First-principles data

* clean (0001) facet of Ru, reaction HfCp(NMe2)3 → C11H22HfN3* + H* (by C-H scission; HfCp(NMe2)3 = (cyclopentadienyl)tris(dimethylamido)hafnium) at a full inhibitor layer of trichloro(propyl)silane (bound by Si(nPr)Cl3 → SiC3H7Cl* + 2 Cl*; 1.3 per nm²), slab cell with a surface area of 1.57 nm²: optB88-vdW//r²SCAN+rVV10 (remark: not checked against measurements; the inhibitors move aside, over an unknown barrier) transition-state energy (relative to the separated reactants) -1.24 eV, activation barrier (from the adsorbed state) 1.16 eV, shift of the transition-state energy by the inhibitor (inhibited less uninhibited surface, each at its best site) 0.93 eV, reaction energy (from the separated reactants to the adsorbed products) -1.77 eV
* aqueous cleavage of the Si-O bond of Si(CH3)-O at a corner of the cage Si4O6, whose other corners bear H (a cluster model of a low-k organosilicate) by water, pure water, 3 explicit water molecules added, direct reaction, no adduct formed: ωB97M-V/SMD//B3LYP-D4 (remark: this method missed its lab check; the change with temperature is unreliable) Gibbs energy barrier at 80 °C (largest rise from the reactants or any minimum reached first) 94.8 kJ/mol, log10 of the Eyring rate per bond in s⁻¹ (80 °C, in pure water) -1.1, Gibbs energy barrier at 160 °C (largest rise from the reactants or any minimum reached first) 109.6 kJ/mol, log10 of the Eyring rate per bond in s⁻¹ (160 °C, in pure water) -0.3
* H-Si(111) surface with each top Si atom singly terminated, etch step (*Si)GeHCl2 + H2O(g) → *SiH + GeHCl2(OH)(g) (H2O breaking the last Ge-Si back bond), 1.15 nm² slab model: HSE06-D3(BJ)//r²SCAN+rVV10 with a CCSD(T) cluster correction (remark: not checked against measurements) adsorption energy before reaction (negative if bound) -0.21 eV, reaction energy (from the separated reactants to the separated products) 0.40 eV, reaction energy (from the separated reactants to the adsorbed products, before desorption) 0.09 eV, desorption energy of the gaseous product 0.31 eV
* the first intermediate in the aqueous cleavage of the Si-Ge bond of Si(GeH3)(OH)2-GeH3 (a cluster model of SiGe) by water (helped by H3PO4), 3 further explicit waters, etchant at 1 mol/L, associative path; at this point: adduct: ωB97M-V/SMD//B3LYP-D4 Si-Ge Wiberg bond order (bond to the leaving group) 0.81, intrinsic atomic orbital charge on the central Si 1.19 e, intrinsic atomic orbital charge on the leaving Ge 0.04 e